DFT results

Q: What does r2SCAN with semicore states give for an O atom (bonded to 2 In, 1 Ga and 1 Zn at 1.89 to 2.16 Å) in low-density amorphous structure of InGaZnO₄ at 5.53 grams per cubic centimetre (defect-free, melt-quenched sample 4) (remark: such values missed their lab check; a learned potential made the glass)?
A: The ¹⁷O NMR quadrupolar coupling parameter C_Q is 0.78 MHz.